{"compound": "reaction Rh(C2H4)2Cp(g) + 9/2 N2H4(g) → Rh(s) + 9 HCN(g) + 11 H2(g)", "method": "r²SCAN+rVV10//rev-vdW-DF2", "remark": "this method missed its lab check, putting depositions too far uphill", "reaction energy (electronic) [eV]": 11.53, "ΔrG at 200 °C, pi = 1 bar for every gas [eV]": -0.96, "ΔrG at 300 °C, pi = 1 bar for every gas [eV]": -2.96, "ΔrG at 400 °C, pi = 1 bar for every gas [eV]": -4.98}